DFT results

Q: What does r²SCAN give for Tb5Cu2Bi (I4/mcm)?
A: The shear modulus is 22 GPa and the modulus of elasticity is 58 GPa.